Simulation summary

Formula	Space group	Case	Functional	Remark	Result
Ag5In2Sn	No. 139	-	PET-OMat-S (machine-learned potential)	-	formation energy 0.02 eV/atom
Nb6CrOsRu4	Immm	-	PET-OMat-S (machine-learned potential)	-	lowest optical phonon at the zone centre (negative if imaginary) 63.40 cm⁻¹
MgMoIr2	No. 123	-	LAK	doubtful: it includes the strain energy of another functional's geometry	formation energy -0.41 eV/atom
In6PBi2Sb3	Cm	-	DFT-HSE06	-	volume 34.4 Å³/atom
IrSeF	No. 156	-	r2SCAN+D3(BJ)	-	mean electron effective mass 1.66 m_e
Ga5NP4	No. 44	-	DFT-r2SCAN	-	hole mass (harmonic mean over directions) 0.340 m_e
Zr2TaS5Te	No. 8	+0.5% biaxial strain in the (001) plane	HSE06+D3(BJ)	-	density of states within about 0.2 eV of the Fermi level 0.284 states/eV per atom; energy relative to the unstrained cell 0.504 meV/atom; mean in-plane stress, positive in tension 0.784 GPa
TaNb2WS8	P-6m2	-	r2SCAN+rVV10	-	computed band gap 0.00 eV